reaction Ru(EtCp)(dmpd)* → Ru(EtCp)* + dmpd* on Ru(0001) precovered with 0.6 (EtCp) per nm², 1.59 nm² cell, dmpd: 2,4-dimethylpentadienyl
functional: RPBE//rev-vdW-DF2
remark: any barrier to entering the layer is left out; only an estimate, as no saddle converged
apparent activation energy relative to the gas-phase reactant: 1.90 eV

HF(ads) → F(ads) + H(ads) on Mo(110) with 10.7 F atoms per nm² preadsorbed, A = 1.12 nm²
functional: optB88-vdW//rev-vdW-DF2
remark: the same calculation in rev-vdW-DF2 missed its lab check on clean surfaces' barriers; the layer has a lower arrangement that the search missed; the layer rearranges into a higher form than its reference, and a lower one may exist; any barrier to entering the layer is left out
apparent activation energy relative to the gas-phase reactant: -0.02 eV